DFT results

Ba3Ni on amorphous ZrO2 was studied in r2SCAN (remark: a learned potential made the glass; this method failed a lab check: effective work function on HfO₂), where its effective work function equals 3.523 eV.

Within r2SCAN, Os3Ru on amorphous HfO2 (remark: a learned potential made the glass; this method failed a lab check: effective work function on HfO₂) is found to have an effective work function of 4.433 eV.

Within r2SCAN, crystalline NbTaC2/ZrO2 (remark: a learned potential made the glass; this method failed its lab check) is found to have an effective work function of 3.940 eV.

Within r2SCAN, crystalline TaC/HfO2, with 4.5 interfacial O atoms per nm² (remark: a learned potential made the glass; this method failed its lab check) is found to have an effective work function of 5.374 eV.